Sr2MnFeO6 (P4/mmm), -0.8% biaxial strain in the (100) plane / MACE-MPA-0 (machine-learned potential) / E(ε) − E(0): 1.316 meV per atom / average in-plane stress (tensile positive): -2.227 GPa